DFT results

formula, functional, shortest C–Rh bond length between adsorbate and surface [angstrom], longest C–H bond in the adsorbed species [angstrom], longest intra-adsorbate C-C bond length [angstrom]
CH2CHCCH adsorbed on Rh(100), rev-vdW-DF2, 2.01, 1.12, 1.47